Computed values

Fe3Ge2O8 (Cmce) / HSE06 / net magnetization 0.00 Bohr magnetons per atom
LiFeGeO4 (Pnma) / r2SCAN+U / net magnetization 0.00 Bohr magnetons per atom
LiCaYMoO6 (Pc) / r2SCAN / net magnetization 0.00 Bohr magnetons per atom
Mo4PdAu (P2/m) / r2SCAN / net magnetization 0.00 Bohr magnetons per atom
Sm2O2(CO3) (Pbcn) / r2SCAN (remark: 4f moments left out) / net magnetization 0.00 Bohr magnetons per atom
AlMo4N6 (P-31m) / r2SCAN / net magnetization 0.00 Bohr magnetons per atom
moganite (silicon dioxide) (C2/c) / r2SCAN+rVV10 / net magnetization 0.00 Bohr magnetons per atom
BaHf2TiN4 (R-3m) / r2SCAN / net magnetization 0.04 Bohr magnetons per atom
Cs2NaTaSe4 (Fddd) / r2SCAN+rVV10 / net magnetization 0.00 Bohr magnetons per atom
Co2CrAl (Fm-3m) / r2SCAN / net magnetization 0.75 Bohr magnetons per atom; vs measured: saturation moment per atom = 0.388 μB
SrYNiGa3 (I-4m2) / r2SCAN / net magnetization 0.00 Bohr magnetons per atom
La5Ni6MoN18 (Cm) / r2SCAN (remark: the magnetic order is undecided) / net magnetization 0.04 Bohr magnetons per atom
Ca2ScTaO6 (R3) / r2SCAN / net magnetization 0.00 Bohr magnetons per atom
Rb6Al3H4F11 (P-42m) / r2SCAN / net magnetization 0.00 Bohr magnetons per atom
In32GeBi30Te (P4mm) / r2SCAN+rVV10 / net magnetization 0.00 Bohr magnetons per atom
NaPd3O4 (Pmmm) / r2SCAN / net magnetization 0.00 Bohr magnetons per atom
Y2MgZrO6 (P21/c) / r2SCANh / net magnetization 0.00 Bohr magnetons per atom
Cu2SO4 (cuprous sulfate) (Fddd) / r2SCAN / net magnetization 0.00 Bohr magnetons per atom
Ba4LaAsS4 (I4/m) / r2SCAN+rVV10 / net magnetization 0.00 Bohr magnetons per atom
SrZnSi (P-6m2) / r2SCAN / net magnetization 0.00 Bohr magnetons per atom
Ta5W17GeBi (I4mm) / r2SCAN / net magnetization 0.00 Bohr magnetons per atom
Sr5V3O13 (P63/m) / r2SCAN / net magnetization 0.00 Bohr magnetons per atom
CaLa6ThC10 (P2/m) / PBEsol / net magnetization 0.00 Bohr magnetons per atom
Co16BeAl15 (Cmmm) / r2SCAN / net magnetization 0.00 Bohr magnetons per atom